{"formula": "HfO2", "sg": "Pca21, No. 29", "case": "Si–Mg complex (Si_Hf–Mg_Hf), charge -1, spin 1/2, about C1 symmetry, nucleus: Hf with 7 O at 2.05 to 2.32 Å, 3.45 Å from the atom with the most spin", "xc": "HSE06", "remark": "this charge is never the stable one; the electron may be partly the host's own; the isotropic part lacks core polarization", "A_iso(¹⁷⁷Hf) [MHz]": -5.68, "¹⁷⁷Hf anisotropic hyperfine parameter b (A∥ = a + 2b) [MHz]": 0.16}